DFT results

Within r2SCAN meta-GGA, Sr2NiO3I (P4/nmm) is found to have a volume of 18.2 A^3/atom.